Simulation summary

When a (10-10) film of ZrAuIn (about 12 Å thick (on the ordered crystal's own axes), with Ag for the outermost Au) is calculated with HSE, the density of states within about 0.2 eV of the Fermi level is 0.600 states/eV per atom.

We ran GGA-PBEsol on BaAu2InBi (100) (I-4m2) (film thickness 7.0 Å) and found that its density of states within about 0.2 eV of the Fermi level is 0.531 states/eV per atom.

When the (010) surface of HfNb2Sn (P21/m) (5.4 Å film) is calculated with SCAN+rVV10, the density of states within about 0.2 eV of the Fermi level is 1.128 states/eV per atom.

We ran r²SCAN on Ag4Cu (10-11) (R-3m) (film thickness 9.8 Å) and found that its density of states within about 0.2 eV of the Fermi level is 0.260 states/eV per atom.

We ran HSE on Nb2CuSi2 (100) (Immm) (film thickness 5.5 Å) and found that its density of states within about 0.2 eV of the Fermi level is 0.795 states/eV per atom.

When RhIn2 (10-10) (P-62m) (film thickness 12.8 Å) is calculated with HSE, the density of states within about 0.2 eV of the Fermi level is 0.374 states/eV per atom.

We ran GGA-PBEsol on La2Ni2Ga (C2/c) and found that its density of states within about 0.2 eV of the Fermi level is 0.701 states/eV per atom, its shear modulus (Hill average) is 28.92 GPa, its Young's modulus (Hill average) is 77.64 GPa, its Poisson's ratio (Hill average) is 0.342, its longitudinal speed of sound in a polycrystal is 3.922 km/s and its transverse speed of sound in a polycrystal is 1.920 km/s.

When Sc4S (10-11) (R-3m) (film thickness 11.7 Å) is calculated with HSE, the density of states within about 0.2 eV of the Fermi level is 0.600 states/eV per atom.

We ran r²SCAN on the (001) surface of YScSn (P4/nmm) (8.1 Å film) and found that its density of states within about 0.2 eV of the Fermi level is 0.375 states/eV per atom.

We ran TM on LaIrSbO (101) (P4/nmm) (film thickness 7.6 Å) and found that its density of states within about 0.2 eV of the Fermi level is 0.220 states/eV per atom.

When SrGa2Al (010) (Pnma) (film thickness 10.4 Å) is calculated with HISS (remark: doubtful), the density of states within about 0.2 eV of the Fermi level is 0.326 states/eV per atom.

We ran LDA on Zr2SSeTe2 (Pm) and found that its density of states within about 0.2 eV of the Fermi level is 0.209 states/eV per atom.

We ran r2SCAN+rVV10 on the (010) surface of Co2Pt6Ni (Fmmm) (16.8 Å film) and found that its density of states within about 0.2 eV of the Fermi level is 0.785 states/eV per atom, its spin polarisation near the Fermi level is -54.18 % and its largest spin moment on one atom is 2.276 μB.

When Ni3GeSi (11-20) (P-6m2) (film thickness 5.7 Å) is calculated with HSE, the density of states within about 0.2 eV of the Fermi level is 0.324 states/eV per atom.

We ran r²SCAN on W2MoGe3Si3 (I4mm) and found that its density of states within about 0.2 eV of the Fermi level is 0.101 states/eV per atom, its shear modulus (Hill average) is 177.7 GPa, its Young's modulus (Hill average) is 413.4 GPa, its Poisson's ratio (Hill average) is 0.163, its longitudinal speed of sound in a polycrystal is 6.666 km/s and its transverse speed of sound in a polycrystal is 4.229 km/s.

We ran LDA on RhAu2Zn3 (110) (P4/mmm) (film thickness 6.4 Å) (remark: doubtful) and found that its density of states within about 0.2 eV of the Fermi level is 0.325 states/eV per atom.

We ran r²SCAN on TaPt2Pd (Pmmn) and found that its density of states within about 0.2 eV of the Fermi level is 0.399 states/eV per atom.

We ran HSE12s on FeCo5 (10-10) (P-3m1) (film thickness 10.2 Å) (remark: doubtful: the cells may differ in a second way, such as a distortion that only some of them made, so their differences needn't come from the stated change) and found that its density of states within about 0.2 eV of the Fermi level is 0.245 states/eV per atom, its spin polarisation near the Fermi level is -19.27 % and its largest spin moment on one atom is 3.346 μB.

We ran r²SCAN on WMoIrAg (Pmm2) and found that its density of states within about 0.2 eV of the Fermi level is 0.742 states/eV per atom.

We ran GGA-PBEsol on the (100) surface of GdPt2Ge2 (P4/nmm) (4.3 Å film) (remark: doubtful) and found that its density of states within about 0.2 eV of the Fermi level is 0.502 states/eV per atom.

When Zr3CoGe2 (100) (Pnma) (film thickness 16.0 Å) is calculated with HSEsol, the density of states within about 0.2 eV of the Fermi level is 0.507 states/eV per atom.

When a (10-10) surface slab of Fe3Sn (approximately 9 Å thick, with Pb on the outermost Sn sites) is calculated with HSE, the density of states within about 0.2 eV of the Fermi level is 0.282 states/eV per atom, the spin polarisation near the Fermi level is -21.87 % and the largest spin moment on one atom is 3.043 μB.

We ran GGA-PBEsol on La4CoTe2 (100) (I4/mmm) (film thickness 12.1 Å) and found that its density of states within about 0.2 eV of the Fermi level is 1.073 states/eV per atom.

When the (10-10) surface of CoNi3 (R-3m) (6.4 Å film) is calculated with r²SCAN, the density of states within about 0.2 eV of the Fermi level is 1.060 states/eV per atom, the spin polarisation near the Fermi level is -72.52 % and the largest spin moment on one atom is 2.087 μB.

We ran rev-vdW-DF2 on MgTaRh2 (100) (I4/mmm) (film thickness 8.4 Å) and found that its density of states within about 0.2 eV of the Fermi level is 0.819 states/eV per atom.

When TiTaW4 (Cmmm) is calculated with TM, the density of states within about 0.2 eV of the Fermi level is 0.701 states/eV per atom.

We ran BEEF-vdW on Ti2NbAl5 (100) (I4/mmm) (film thickness 9.8 Å) and found that its density of states within about 0.2 eV of the Fermi level is 0.663 states/eV per atom.

When ThNiSi (I41md) is calculated with LDA, the density of states within about 0.2 eV of the Fermi level is 0.917 states/eV per atom.

We ran HISS on Y2ZnAl (110) (Fm-3m) (film thickness 7.5 Å) (remark: doubtful) and found that its density of states within about 0.2 eV of the Fermi level is 0.517 states/eV per atom.

When SrPdAgSi2 (I-4m2) is calculated with r2SCAN+rVV10, the density of states within about 0.2 eV of the Fermi level is 0.402 states/eV per atom.

In experiments on Fe2O3 (R-3c), the ordered moment is 5 μB (α, corundum, for Fe). When Fe2O3 (R-3c) is calculated with LDA, the density of states within about 0.2 eV of the Fermi level is 0.857 states/eV per atom, the spin polarisation near the Fermi level is -90.53 % and the largest spin moment on one atom is 0.867 μB.

We ran TM on MgZn2Al2 (100) (I4/mmm) (film thickness 9.7 Å) (remark: doubtful) and found that its density of states within about 0.2 eV of the Fermi level is 0.406 states/eV per atom.